rev-vdW-DF2 predicts that solid Ga2(C7H17N2O)2(Me)4 (C7H17N2O has SMILES CN(C)CC([O-])CN(C)C) (molecular crystal, space group P-1, 1 formula unit per primitive cell, hypothetical packing copied from the In analogue, an ordered model of a disordered crystal) has a lowest non-acoustic phonon frequency at the Gamma point of 35 cm-1.